ordered Ge0.5Sn0.5O2 (I4_1md, tetragonal) by GGA-PBE -> atomic volume 11 A^3/atom
CeB6 (cerium hexaboride) (Pm-3m, cubic) by GGA-PBE -> max. atomic spin moment ms 0.687 μB [observed: ordered moment 0.7 μB (CaB6 type, for Ce, 1.3 K)]
FeBiCl (Pmn2_1, orthorhombic) by r2SCAN meta-GGA -> N(E) within ~0.2 eV of EF 0.441 states/eV per atom, spin polarization near the Fermi level 11.93 %, max. atomic spin moment ms 3.029 μB
PbSrHfTiO6 (F-43m, cubic) by GGA-PBE -> atomic volume 13 A^3/atom
Pt4Au3Ag2Sn3 (P-3m1) by MACE-MPA-0 (machine-learned potential) -> atomic volume 18 A^3/atom
MnCoIn2 (Fm-3m), at 3 GPa by GGA-PBE -> mean Fermi velocity ⟨vF⟩ 4.850 10⁵ m/s, max. atomic spin moment ms 3.453 μB
AlB3N2P2 (P3m1) by DFT-LDA -> N(E) within ~0.2 eV of EF 0.158 states/eV per atom
ordered Mg2Ge0.5Si0.5O4 (P3m1, trigonal) by GGA-PBE -> reciprocal of the direction-averaged inverse hole effective mass 3.572 m0
anti-CdI2-type Ti2O (P-3m1), +1% biaxial strain in the (0001) plane by GGA-PBEsol -> (0001) out-of-plane strain -0.707 %
LiZnAuSn (F-43m), at 1.5 GPa by optB86b-vdW -> N(E) within ~0.2 eV of EF 0.248 states/eV per atom, mean Fermi velocity ⟨vF⟩ 10.50 10⁵ m/s
Pd8GeSi7 (Cm) by SevenNet-0 (machine-learned potential) (remark: doubtful: it relaxed to a cell whose proportions differ from the given one's by over 8%) -> lowest zone-centre optic mode frequency (negative when imaginary) 49.46 cm^-1
CsNaMnO3 (Cmcm, orthorhombic) by PBE+U -> atomic volume 16 A^3/atom
hcp Al (P63/mmc) by DFT-LDA -> N(E) within ~0.2 eV of EF 0.405 states/eV per atom, mean Fermi velocity ⟨vF⟩ 15.11 10⁵ m/s
AgGaOS (P3m1) by GGA-PBE -> N(E) within ~0.2 eV of EF 0.388 states/eV per atom, mean Fermi velocity ⟨vF⟩ 2.549 10⁵ m/s
FeNiH4 (Cmmm) by r2SCAN meta-GGA -> E_f 0.1 eV per atom
ordered SnS0.2Te0.8 (I4/mmm, tetragonal) by PET-OMAD-S (machine-learned potential) -> E_f -0.3 eV per atom
In4P3Sb (Amm2), +2.4% uniaxial strain along [010], other dimensions held by DFT-LDA -> E(ε) − E(0) 5.118 meV per atom, stress along the uniaxial loading direction (positive for tension) 2.483 GPa
ordered AlSb0.25As0.75 (P3m1, trigonal) by r2SCAN meta-GGA -> E_f -0.5 eV per atom
TiPO3, nanosheet by HSE06 hybrid DFT (remark: doubtful: this k-mesh is coarse for a metal) -> E_vac − EF 4.0 eV
MnTe (manganese telluride) (Fm-3m, cubic) by HSE06 hybrid DFT (remark: not the ground state; doubtful: the k-mesh, or the interpolation on it, may be too coarse) -> net magnetization 2.5 μB/atom
Sr2TiSnO6 (Fm-3m, cubic), +1% uniaxial strain along [110] by rigid-ion Morse (force field) -> E(ε) − E(0) 0.941 meV per atom, stress along the uniaxial loading direction (positive for tension) 2.360 GPa
Cu2ZnTiSe4 (I-42m, tetragonal) by GGA-PBEsol -> atomic volume 22 A^3/atom
ordered ZnSn0.5Ge0.5O3 (R3, rhombohedral), +1% biaxial strain in the (0001) plane by rigid-ion Morse (force field) -> atomic volume 10 A^3/atom
PbMgSeTe (R3m, rhombohedral), on the lattice of PbCdSeTe by GGA-PBEsol -> calculated direct gap Eg,dir 0.810 eV